Calculated properties

| Compound | Space group | Functional | Total magnetic moment per atom [μ_B/atom] |
|---|---|---|---|
| trigonal Na₂TiF₆ | P3̄1m, trigonal | r2SCAN | 0.00 |
| tetragonal KIF₄ | I4/mcm, tetragonal | PBE0 | 0.00 |
| orthorhombic Na₂MgSe₂ | Pbcn, orthorhombic | r2SCAN | 0.00 |
| Ac4Te5S | P21/m | r2SCAN+rVV10 | 0.00 |
| MgAu6Ga2 | P-62m | PBE | 0.00 |
| Rb2CoO3 | C2/m | r2SCAN+U | 0.00 |
| monoclinic Na₂GeP₂Se₆ | C2/m, monoclinic | r2SCAN+rVV10 | 0.00 |
| monoclinic K₄BaF₆ | C2/m, monoclinic | HSE06 | 0.00 |
| tetragonal UCo₂Ge₂ | I4/mmm, tetragonal | r2SCAN | 0.06 |
| CuSO4 | P-1 | r2SCAN | 0.00 |
| rhombohedral AgRuCl₆ | R3̄, rhombohedral | r2SCAN | 0.00 |
| orthorhombic Li₇Rh | Cmm2, orthorhombic | r2SCAN | 0.00 |
| Rb2US4 | I4/mmm | r2SCAN+rVV10 | 0.00 |
| triclinic Mg₂Hf₅O₁₂ | P1̄, triclinic | PBE | 0.00 |
| hexagonal SrTlP | P6₃/mmc, hexagonal | r2SCAN | 0.00 |
| monoclinic V(SO₄)(OH) | C2/c, monoclinic | PBE | 0.25 |